Simulation summary

compound	case	functional	result
gaseous YCl3(PH3)⁻	doublet, anion of: trichloro(phosphine)yttrium	ωB97X-D3(BJ)	q$_{Hirshfeld}$(Y) 0.22 e; minimum Hirshfeld charge on a single Cl atom -0.41 e; max. Hirshfeld charge on one Cl atom -0.39 e; Hirshfeld fragment charge q(phosphine) -0.03 e; Hirshfeld spin population on the Y atom 0.69; Hirshfeld spin population on each Cl atom 0.02
gaseous YCl3⁺	doublet, cation of: yttrium trichloride	ωB97X-D3(BJ)	q$_{Hirshfeld}$(Y) 1.11 e; minimum Hirshfeld charge on a single Cl atom -0.17 e; max. Hirshfeld charge on one Cl atom 0.03 e; Hirshfeld spin population on the Y atom 0.00; lowest integrated spin density on a single Cl atom (Hirshfeld partitioning) 0.00; highest Cl Hirshfeld spin population 0.50